Calculated properties

Within PBEsol, rhombohedral ordered AgAl0.5In0.5 [R3m, No. 160] is found to have a ρ(300 K) of 7.7 μΩ-cm.
trigonal RhAuSn2 [P-3m1, No. 164] was studied in r2SCAN+rVV10, where its cell volume per atom equals 20.4 A^3/atom.
NbGa3 [I4/mmm] (+1.6% uniaxial strain along [001]) was studied in PBEsol, where its E(ε) − E(0) equals 3.087 meV/atom and its uniaxial normal stress (compression negative) equals 3.944 GPa.
Within PBEsol, D022 TaNi3 [I4/mmm] is found to have a ρ0λ within the basal plane of 12.12 10⁻¹⁶ Ω m² and a ρλ along the c-axis of 15.69 10⁻¹⁶ Ω m².